Crystal; Case; Method; Remark; Gibbs energy of activation Δ‡G for TS1 measured from the isolated reactants (formation of the Si-O bond, 25 °C) [kJ/mol]
wet-chemical oxidation of the Si-H bond in a Si(SiH3)3-H cluster representing silicon by aqueous HO2⁻; without extra explicit H₂O, c(etchant) = 1 mol/L, stepwise oxidation route; ωB97M-V/C-PCM//B3LYP-D4; "this method missed its lab check; no saddle was found, so a constrained structure stands in for it; in ωB97M-V/SMD it lies below a neighboring minimum, so is no barrier from that side; with so few waters the separated reactants lie too high, so the etchant seems too reactive"; 5.5